## RuCl4* → RuCl3* + Cl* on Ru(0001) precovered with 7.9 CO/nm², surface cell area 1.02 nm²
rev-vdW-DF2 results
stretched Ru-Cl bond length in the TS geometry (bond breaking): 3.06 Å
imaginary frequency of the transition state (magnitude, rigid slab): 102 1/cm
net adsorbate charge at the transition state from Bader analysis: -0.77 e
ZPE correction to the forward barrier: -0.02 eV

## In-Ga-Zn oxide (amorphous, 5:1:6 metal atomic ratio), O atom (bonded to 1 In and 2 Zn at 1.86 to 2.03 Å), sample 5, generated by quenching, no defect introduced
LAK on r2SCAN geometries results
remark: such values missed their lab check; a learned potential made the glass
¹⁷O QCC (C_Q): 3.78 MHz

## In-Ga-Zn oxide (amorphous, 3:1:1 metal atomic ratio), O atom (bonded to 3 In at 2.02 to 2.11 Å), sample 7, generated by quenching, no defect introduced
r2SCAN with semicore states results
remark: such values missed their lab check; a learned potential made the glass
¹⁷O QCC (C_Q): 5.01 MHz

## (0001) surface of β-Si3N4 terminated by NH2 (6.0 nm⁻²) and NH (6.0 nm⁻²), etch step (*N)2(*NH)Si(CH3) + HCl(g) → (*N)2(*NH)SiCl + CH4(g) (HCl replacing CH3), 1.50 nm² surface cell
HSE06-D3(BJ)//r2SCAN+rVV10 with a CCSD(T) cluster correction results
remark: r2SCAN+rVV10 missed its lab check on barriers; a higher saddle may lie on the way; the saddle may be that of another motion
transition-state energy minus the sum of the isolated reactant energies: 1.24 eV
reverse activation energy relative to the adsorbed products: 2.64 eV

## 4H-SiC, Al–C complex (Al_{Si}–C_{i}), ground-state structure at each charge state q
DFT-HSE06 results
remark: its two charges lie on unlike sites or axes; not checked against measurements
(+1/0) charge transition level above the VBM at -1.5% hydrostatic volume change: 1.471 eV
(+1/0) charge transition level above the VBM at +1.5% hydrostatic volume change: 1.471 eV
(+1/0) charge transition level above the VBM at -2% biaxial strain in the (001) plane: 1.749 eV
(+1/0) charge transition level above the VBM at +2% biaxial strain in the (001) plane: 1.090 eV
thermodynamic transition level (+1/0) relative to the valence band maximum, uniaxial stress along [100] giving -1% strain, energetically preferred orientation: 1.408 eV
thermodynamic transition level (+1/0) relative to the valence band maximum, uniaxial stress along [100] giving +1% strain, energetically preferred orientation: 1.254 eV

## cubic ZnSe, Cr atom occupying a Zn lattice site (Cr_{Zn}), net magnetization 3 μB (q = +1), 4 μB (q = 0)
DFT-r2SCAN results
remark: from an extrapolated curve; such barriers missed their lab check, and real ones can be far lower
classical barrier to electron trapping by the defect in charge state +1, from configuration-coordinate curves: 1.04 eV
hole capture barrier Eb (classical, CCD, initial charge state q = 0): 0.06 eV

## rutile TiO2 [P42/mnm], Ga on Ti's site next to a vacancy of O, charge +2, spin 1/2, about C1 symmetry, nucleus: Ga with 5 O at 1.84 to 2.02 Å, part of the defect, 2.02 Å from the atom with the most spin
r2SCAN on HSE06 geometries results
remark: the isotropic part lacks core polarization; in a test radical the isotropic part was over 25% off the all-electron value
⁶⁹Ga isotropic hyperfine coupling: -62.4 MHz
⁶⁹Ga anisotropic hyperfine parameter b (A∥ = a + 2b): -1.91 MHz

## SiO2 (amorphous, Si:OH = 6:1, model formula Si36O75H6), reaction Si-OH + CH3OH → Si-OCH3 + H2O of one molecule with one Si-OH bond, for cleavage of one typical Si–O bond of length 1.61 Å, Si center bound to 4 O, departing O bound to 1 H and 1 Si, Si–O–H angle 122°
r2SCAN on r2SCAN+rVV10 geometries results
remark: the same calculation in r2SCAN+rVV10 missed its lab check on reaction energies; the glass is a bond-switching model
ΔE_rxn (vs. free molecule + empty glass, by-product removed to the gas phase, negative = favourable): 0.24 eV